| compound | symmetry | functional | remark | bulk modulus [GPa] |
|---|---|---|---|---|
| TaSbO5 | Pmc21, no. 26 | GGA-PBEsol | - | 176 |
| NbW2Mo | Immm, no. 71 | GGA-PBEsol | - | 277 |
| Ir3Rh3Al8 | Pm | PET-MAD-S 1.6 (machine-learned potential) | - | 163 |
| MnSnSb2O8 | Cmmm, no. 65 | GGA-PBEsol | not the ground state | 171 |